With r2SCAN+rVV10, we obtain for polar orthorhombic (Pca21) ZrO2 with Mg on 3.12% of the cation sites and compensating vacancies on 1.56% of the O sites ((111) film at +2% biaxial strain, one quasi-random Zr31MgO63 cell, single domain, axis 1 the long one and 3 along the polarization as counted from fluorite) (remark: not checked against measurements) a piezoelectric stress coefficient e33 of -1.28 C/m², a piezoelectric stress coefficient e31 of -2.11 C/m², a piezoelectric stress coefficient e32 of -1.98 C/m², a piezoelectric stress coefficient e15 of -0.31 C/m² and a piezoelectric stress coefficient e24 of 0.81 C/m².
With r2SCAN, we obtain for interstitial F at the Lomer edge dislocation in Si [Fd-3m] (Burgers vector 1/2⟨110⟩, line along ⟨110⟩, glide plane (001), core structure: 5/7 ring, one defect per 15.4 Å of line) (remark: this method missed its lab check; the crystal between the cell's cores is strongly sheared) a binding energy to the dislocation in charge state +1 (positive = attractive) of 1.16 eV and a binding energy to the dislocation in charge state -1 (positive = attractive) of 1.46 eV.
With ωB97M-V//ωB97X-D3(BJ), we obtain for the dissociation of SiF2ClBr into SiF2Br and Cl in the gas phase (remark: not checked against measurements) a bond dissociation energy (BDE) at 0 K of 4.92 eV.
With ωB97M-V/C-PCM//B3LYP-D4, we obtain for the transformation of HCl plus SiF(NH2)2(NHSiH3) into SiH3(NH2) plus SiFCl(NH2)2 under aqueous conditions (1 M undissociated species in pure water, implicit solvent only) (remark: checked against only a few measurements) a G(products) − G(reactants) at 25 °C of -30.9 kJ mol⁻¹.
Calculations on an O atom (bonded to 3 Al at 1.79 to 1.83 Å; 3.0 Å from the defect's centre; 2.3 Å into the amorphous Al2O3 from the interface) at an O dangling bond (backed by one Al) (charge +1; 0.2 Å into the amorphous Al2O3 from the interface) in a stack of amorphous Al2O3 on monolayer MoS2 with PBEsol ΔSCF on HSE06+D3(BJ) geometries (remark: atoms' shifts narrowly missed their lab check; one small model of the interface; atoms move off their sites) yield an oxygen 1s binding energy minus its average over the interior of the amorphous Al2O3 lacking the defect of 1.35 eV, an initial-state term of the O 1s XPS chemical shift, measured from the mean peak position within the amorphous Al2O3 layer of the model without the defect of 1.38 eV and a core-hole relaxation contribution to the O 1s chemical shift vs. the defect-free a-Al2O3 interior average of -0.03 eV.
Calculations on an isolated neutral Ar–Mn atom pair (lowest electronic state found, head-on collision, vs. center-of-mass energy) with scalar-relativistic Hartree-Fock (remark: not checked against measurements) yield a minimum approach distance at an energy of 1 eV of 2.506 Å, a minimum approach distance at an energy of 3 eV of 2.017 Å, a minimum approach distance at an energy of 10 eV of 1.618 Å, a minimum approach distance at an energy of 30 eV of 1.286 Å, a minimum approach distance at an energy of 100 eV of 0.943 Å and a minimum approach distance at an energy of 300 eV of 0.704 Å.
Calculations on a vacant O site near the interface of SiO2 on 4H-SiC (0001) and (000-1) (in a-SiO2 0.9 Å from interface 1, the Si-face 4H-SiC(0001)/a-SiO2 interface, site bound to 2 Si) with HSE06 (remark: one site in one model; one charge is only metastable; this method missed its lab check; includes rebonding) yield an E_opt(+1 → 0) above EV of 4H-SiC of 1.32 eV, an E(q = 0, geometry of q = +1) − E(q = 0, relaxed geometry) of 1.56 eV and a configuration coordinate displacement ΔQ for the +1/0 transition of 3.9 amu^½ Å.
Calculations on H loss from C2H2* to give CHC* and H* on the Al-terminated (001) facet of θ-CuAl2 already covered by 13.7 O adatoms per nm² (supercell area of 1.46 nm²) with harmonic transition-state theory on rev-vdW-DF2 (remark: this method missed its lab check on clean surfaces' barriers; the surface itself rearranges; the layer rearranges into a lower form than its reference; the layer has a lower arrangement that the search missed; counts from the reactant's rearranged layer; may include a further rebuilding of the surface) yield a log10 of the reverse reaction rate per site in s⁻¹ at unit coverages and 300 °C of -6.1.
With ωB97M-V//ωB97X-D3(BJ), we obtain for the gas-phase dissociation Sn(OMe)3 → Sn(OMe)2 + OCH3 (remark: not checked against measurements) a bond dissociation energy (BDE) at 0 K of 1.14 eV.
Calculations on the aqueous cleavage of the Si-N bond of Si(CH3)2(NH2)-NHSiH3 (a cluster model of SiCN) by HF with H3O⁺ (3 further explicit waters, etchant at 1 mol/L, its parts already together, associative path) with PBE0-D3(BJ)/SMD//B3LYP-D4 (remark: this method missed its lab check) yield a G(reactant complex) − G(separated reactants) at 25 °C of -43.8 kJ mol⁻¹, a ΔG at 25 °C from the separated reactants to the first transition state (Si–F bond formation with hydrogen transfer) of -12.0 kJ mol⁻¹, a relative Gibbs energy of intermediate 1 (adduct, 25 °C, separated reactants = 0) of -39.7 kJ mol⁻¹, a relative free energy at 25 °C of the adduct formed as the second intermediate, with the sum of the isolated reactants set to zero of -68.8 kJ mol⁻¹, a TS3 free energy vs. free reactants (Si-N bond rupture, 25 °C) of -48.4 kJ mol⁻¹ and a ΔG of the product complex vs. separated reactants (25 °C) of -89.3 kJ mol⁻¹.
Calculations on dissociation of adsorbed C2H2 into 2 adsorbed CH on Ir(111) at a B precoverage of 23.3 nm⁻² (supercell area of 1.03 nm²) with optB88-vdW//rev-vdW-DF2 (remark: the same calculation in rev-vdW-DF2 missed its lab check on clean surfaces' barriers; the surface itself rearranges; the layer rearranges into a lower form than its reference; the saddle has no imaginary mode on a rigid slab; the layer rearranges into a higher form than its reference, and a lower one may exist; the search may have missed a lower arrangement of the layer) yield a reverse barrier height, Eb,rev, from products at infinite separation on the surface of 2.75 eV.
Calculations on a nearest-neighbor V_O–V_Si pair in hafnon (HfSiO4) (charge -3, spin 1/2, about Cs symmetry, nucleus: O with 1 Si at 1.60 Å and 2 Hf at 2.11 to 2.25 Å, 5.74 Å from the atom with the most spin) with r2SCAN on HSE06 geometries (remark: in a test radical the isotropic part was over 25% off the all-electron value) yield an isotropic ¹⁷O hyperfine constant A_iso of -15.2 MHz and an A_dip(¹⁷O) (A∥ = A_iso + 2A_dip) of -1.10 MHz.